DFT results

crystal	symmetry	case	functional	remark	γ_surf [J/m²]	lab value
ordered Hf₀.₅Zr₀.₅O₂	No. 88	(110) slab, slab thickness = 5.4 Å	vdW-DF-C09	doubtful: it includes the strain energy of another functional's geometry	2.06	-
N3 Nb1 Ti2	No. 139	(001) slab, slab thickness = 12.8 Å	PET-OMAD-S (machine-learned potential)	-	1.32	-
Cd2SeTe	P3m1	(11-20) surface, 4.4 Å film	DFT-PBEsol	doubtful: it includes the strain energy of another functional's geometry	0.23	-
Al3 As1 P2	No. 156	(112̄0) slab, slab thickness = 9.9 Å	DFT-PBE	-	0.81	-
Ni1 Si1	No. 59	(001) slab, slab thickness = 9.4 Å	DFT-PBEsol	-	2.14	-
Pd1 Ti1 Zn2	No. 123	(110) slab, slab thickness = 8.5 Å	WC	doubtful: it includes the strain energy of another functional's geometry	1.58	-
ordered Mo₀.₇₅W₀.₂₅Si₂	No. 71	(010) slab, slab thickness = 11.7 Å	PET-MAD-S 1.6 (machine-learned potential)	-	2.10	-
ordered PtGe₀.₅Si₀.₅	No. 51	(100) slab, slab thickness = 7.5 Å	DFT-PBE	-	0.61	-
low quartz (SiO₂)	-	(0001) slab, slab thickness = 9.1 Å	PBEsol+D3	doubtful: it includes the strain energy of another functional's geometry	2.43	SiO2 (quartz, P3121): mean surface energy = 0.78 J/m² (powder)
body-centered cubic Mo	-	(110) slab, slab thickness = 17.9 Å	PET-MAD-S 1.6 (machine-learned potential)	-	3.02	Mo (bcc, Im-3m): mean surface energy = 2.2 J/m²
ordered W₀.₈Mo₀.₂	No. 69	(010) slab, slab thickness = 4.5 Å	DFT-PBE	-	3.02	-
V2W3	C2/m	(110) surface, 4.1 Å film	DFT-PBEsol	-	3.47	-
Au1 Ir1 Sn2 Zr2	No. 160	(112̄0) slab, slab thickness = 6.8 Å	MACE-MPA-0 (machine-learned potential)	-	1.35	-
Au1 Na1 Te1	No. 194	(112̄0) slab, slab thickness = 4.7 Å	MS2	doubtful: it includes the strain energy of another functional's geometry	0.29	-
MoSi2-type TaNi₂	-	(001) slab, slab thickness = 11.7 Å	EAM (force field)	-	1.69	-
zircon-type ScAsO₄	-	(110) slab, slab thickness = 7.2 Å	MACE-MPA-0 (machine-learned potential)	-	0.75	-
β-Sn₃N₄	No. 176	(0001) slab, slab thickness = 5.2 Å	PET-OMat-S (machine-learned potential)	-	1.54	-
Hf1 S4 Sn1	No. 4	(100) slab, slab thickness = 12.4 Å	PET-OMAD-S (machine-learned potential)	-	0.48	-
ordered Sc₀.₆In₀.₄N	No. 71	(010) slab, slab thickness = 9.1 Å	DFT-PBEsol	-	1.10	-
Co1 Cu1 Ru2	No. 47	(110) slab, slab thickness = 6.3 Å	DFT-PBEsol	doubtful	2.25	-
ullmannite-type PdSbSe	-	(001) slab, slab thickness = 6.3 Å	r2SCAN+rVV10	doubtful: it includes the strain energy of another functional's geometry	0.71	-
trirutile Li₂TiF₆	-	(001) slab, slab thickness = 18.1 Å	DFT-PBEsol	doubtful: it includes the strain energy of another functional's geometry	0.25	-
Ca1 F2 Hg1 I2	No. 166	(112̄0) slab, slab thickness = 5.9 Å	PET-MAD-S 1.6 (machine-learned potential)	-	0.15	-
beta-Ga₂O₃	No. 12	(100) slab, slab thickness = 6.1 Å	DFT-PBE	-	0.43	-
ordered Mg₀.₅Zn₀.₅S₀.₇₅Se₀.₂₅	No. 156	(112̄0) slab, slab thickness = 9.9 Å	optB88-vdW	doubtful: it includes the strain energy of another functional's geometry	0.67	-
Ca2 Li1 Mg1	No. 225	(110) slab, slab thickness = 8.4 Å	PET-OMat-S (machine-learned potential)	-	0.43	-
Cu1 Ni2	No. 164	(112̄0) slab, slab thickness = 3.8 Å	DFT (LDA)	doubtful: it includes the strain energy of another functional's geometry	3.09	-
Ca2 I1 N1	No. 166	(112̄0) slab, slab thickness = 7.5 Å	DFT-PBEsol	-	0.61	-
ferroelectric orthorhombic ZrO₂	-	(100) slab, slab thickness = 5.3 Å	rigid-ion Morse (force field)	-	2.42	ZrO2 (monoclinic, P21/c): mean surface energy = 2.9 J/m² (surface enthalpy, hydrated surface, averaged over facets, calorimetry on nanoparticles)
TiTa3C3	R3m	(11-20) surface, 4.6 Å film	DFT-PBE	doubtful: it includes the strain energy of another functional's geometry	3.55	-
Al1 Ni1	No. 59	(001) slab, slab thickness = 10.2 Å	PET-OMat-S (machine-learned potential)	-	1.20	-
MoPt2-type VNi₂	-	(100) slab, slab thickness = 5.0 Å	DFT-r2SCAN	-	2.93	-